Calculated properties

Within r2SCAN, AuMg$_{4}$Sr (space group Pmma) (remark: metallic, and in good metals electrons carry most of the heat) is found to have a ratio of bulk to shear moduli (K/G) of 1.74, a longitudinal wave speed c$_{L}$ of 4.06 km/s, a transverse acoustic velocity of 2.32 km/s, a v$_{m}$ of 2.57 km/s, a Debye temperature θ$_{D}$ of 260 K and a minimum lattice thermal conductivity of 0.56 W/m·K.
Within r2SCAN, CdBi$_{2}$O$_{4}$ (space group I4$_{1}$/amd) is found to have a ratio of bulk to shear moduli (K/G) of 1.70, a longitudinal wave speed c$_{L}$ of 2.74 km/s, a transverse acoustic velocity of 1.58 km/s, a v$_{m}$ of 1.75 km/s, a Debye temperature θ$_{D}$ of 200 K and a minimum lattice thermal conductivity of 0.48 W/m·K.